{"formula": "Ag₂Sb₂MnSe₆", "sg": "#5", "case": "C2 order with 44% unlike pairs", "xc": "DFT-HSE06", "D(E) averaged from about 0.4 eV below to about 0.4 eV above E_F [states/eV per atom]": 0.335, "spin polarisation in the vicinity of the Fermi level [%]": 34.16, "largest on-site spin moment [μ_B]": 4.394}